With r²SCAN+U, we obtain for tetragonal CoSr₂SbO₆ (I4/mmm, tetragonal) a shortest Co–O distance of 1.89 Å, a shortest Sb–O distance of 1.96 Å and a shortest Sr–O distance of 2.78 Å. Calculations on monoclinic PdNi₂Li₂O₆ (C2/m, monoclinic) with r²SCAN+U yield a n(Ni 3d) per atom summed over filled states of 8.1, a centroid of the occupied Ni 3d PDOS (E_VBM = 0) of -3.54 eV, a n(Pd 4d) per atom summed over filled states of 7.9, a centroid of the occupied Pd 4d PDOS (E_VBM = 0) of -4.03 eV, a n(O 2p) per atom summed over filled states of 5.0 and a centroid of the occupied O 2p PDOS (E_VBM = 0) of -3.36 eV. Calculations on monoclinic Au₄Mg₂Ca₃ (C2/m, monoclinic) with r2SCAN yield a color coordinate L* of 86, an a* value of -4, a b* coordinate in CIELAB colour space of 8 and a chroma C* of 10. With HSE06, we obtain for rhombohedral BiAg₆Cl₁₂ (R-3, rhombohedral) a calculated energy gap of 0.21 eV. With r2SCAN, we obtain for Cu3Si (Cmmm) (remark: metallic, and in good metals electrons carry most of the heat) a κ_e (Wiedemann–Franz, 300 K) of 110 W/(m·K), a K/G of 3.36, a longitudinal sound velocity v_L of 5.35 km/s, a S-wave velocity V_S of 2.47 km/s, a mean sound velocity v_m of 2.78 km/s, a T_D of 365 K and a minimum lattice thermal conductivity κ_min of 1.1 W/(m·K). With r2SCAN, we obtain for RbAg2Ca2F7 (C2/m) a Bader partial charge averaged over Rb sites of 0.91 e, a Bader partial charge averaged over Ag sites of 0.74 e, a Bader partial charge averaged over Ca sites of 1.67 e and a Bader partial charge averaged over F sites of -0.82 e. With r²SCAN+U, we obtain for tetragonal UTl₃F₈ (I4/mmm, tetragonal) a V/N of 19.2 Å³/atom. Calculations on orthorhombic ZrHfAs₂Te₂ (Imm2, orthorhombic) with r2SCAN yield a D(E_F) with spin-orbit interaction of 0.08 per eV per atom. With r2SCAN, we obtain for orthorhombic CoSc₃ (Cmcm, orthorhombic) a local magnetic moment on Co of 0.96 μB. Calculations on monoclinic La₆P₂Se₃S (C2/m, monoclinic) with r²SCAN+rVV10 yield a shortest La–P distance of 2.93 Å, a shortest La–S distance of 2.96 Å and a shortest La–Se distance of 3.07 Å. Calculations on Rb3Ce2PaTe6 (C2/m) with r²SCAN+rVV10 yield a N(E_F) of 0.66 per eV per atom. With r2SCAN, we obtain for rhombohedral strontium (Sr) (R-3m, rhombohedral) an interband ε_2 at 3 eV of 2.0 and an interband ε_2 at 5 eV of 1.4. Calculations on orthorhombic PbSr₃H₂ (Cmcm, orthorhombic) with r²SCAN+rVV10 yield a hole effective mass along the a axis of 0.29 m_0, a b-axis hole mass m_h,b of 1.5 m_0 and a hole eff. mass (c direction) of 3.8 m_0. Calculations on Li2Cu5Si4O14 (P-1) with r2SCAN yield a K/G of 1.55, a longitudinal sound velocity v_L of 6.02 km/s, a S-wave velocity V_S of 3.54 km/s, a mean sound velocity v_m of 3.93 km/s, a T_D of 528 K and a minimum lattice thermal conductivity κ_min of 1.5 W/(m·K). With r2SCAN, we obtain for Hf3TiC2Se2 (P3m1) a bulk resistivity times mean free path along the axis where the product is largest of 65.0 ×10⁻¹⁶ Ω m². Calculations on Y2Ru5SiB2 (P4/mbm) with r2SCAN yield a N(E_F) of 0.71 per eV per atom. Calculations on monoclinic Pd₄TiHf₂P₄ (Pm, monoclinic) with r2SCAN yield a N(E_F) of 0.10 per eV per atom. Calculations on monoclinic NpCr₂Rb₂S₆ (C2/m, monoclinic) with r2SCAN yield a calculated energy gap of 1.15 eV. With r2SCAN, we obtain for tetragonal AlGaCo₂ (P4/mmm, tetragonal) a real relative permittivity (n² − k²) at 633 nm of -0.49 and an imaginary part of the dielectric function at 633 nm of 22. With r2SCAN, we obtain for tetragonal Zn₂Ir₄FeGe (P4/mmm, tetragonal) a net magnetic moment μ of 0.56 Bohr magnetons per atom. Calculations on La2Au2Al (C2/m) with r2SCAN yield a second-order elastic constant C46 of 8.5 GPa. With r²SCAN+U, we obtain for rhombohedral TiHfMn₂O₆ (R3, rhombohedral) a shear modulus of 82.1 GPa, a Young modulus of 215 GPa, a Poisson's ratio of 0.31, a theoretical density of 6.31 g/cm^3, a bulk modulus under hydrostatic loading of 184 GPa and a universal elastic anisotropy (A_U) of 0.09. With r2SCAN, we obtain for tetragonal Ga₂IrRuSr (I-4m2, tetragonal) a bulk resistivity times mean free path along the axis where the product is largest of 32.1 ×10⁻¹⁶ Ω m². With r²SCAN+rVV10, we obtain for monoclinic AuBO₃ (P2₁/c, monoclinic) an electron effective mass parallel to the layers of 0.74 m_0, an electron density-of-states effective mass of 2.8 m_0, a conduction band effective density of states N_c at 300 K of 1.2e+20 cm⁻³, an energy separation between the two lowest conduction bands of 0.00 eV, a m_h of 3.6 m_0 and a hole mass m_h along the layers of 2.9 m_0.